Calculated properties

Calculations on a metal-ferroelectric-metal stack of (001)-oriented P4mm BaTiO₃ and Pt(001) electrodes at zero bias (17-cation-plane film with BaO terminations, biaxial in-plane strain -3%, fcc Pt matched to the film lattice, sharp interfaces, single domain, planes counted along the polarization direction) with r2SCAN+rVV10 (remark: not checked against measurements) yield a mean cation Bader charge in cation plane 13 of 1.56 e, a mean cation Bader charge in cation plane 14 of 2.27 e, a mean cation Bader charge in cation plane 15 of 1.56 e, a mean cation Bader charge in cation plane 16 of 2.26 e and a mean cation Bader charge in cation plane 17 of 1.53 e.
Calculations on a shorted capacitor with a tetragonal PbTiO₃ (001) ferroelectric layer (P4mm) on SrRuO₃(001) and under SrVO₃(001), each electrode SrO-terminated at the film (17 cation planes thick, ending in TiO2, cubic perovskite SrRuO3 and cubic perovskite SrVO3 strained to fit the film, abrupt single-domain model, polarized away from the top interface, planes counted from the interface that the polarization points away from) with r2SCAN+rVV10 (remark: not checked against measurements) yield a mean cation Bader charge in cation plane 13 of 2.31 e, a mean cation Bader charge in cation plane 14 of 1.43 e, a mean cation Bader charge in cation plane 15 of 2.31 e, a mean cation Bader charge in cation plane 16 of 1.43 e and a mean cation Bader charge in cation plane 17 of 2.28 e.